compound	method	Hirshfeld partial charge on Nb in the reaction product [e]	Hirshfeld partial charge on Si in the reaction product [e]
the gas-phase insertion NbCl5 + SiH2 → Nb(SiH2Cl)Cl4	ωB97X-D3(BJ)	0.59	0.19
vapor-phase SiH₂ insertion into a bond of Nb(CH₃)₃Cl₂ producing Nb(SiH₂CH₃)(CH₃)₂Cl₂	ωB97X-D3(BJ)	0.65	0.17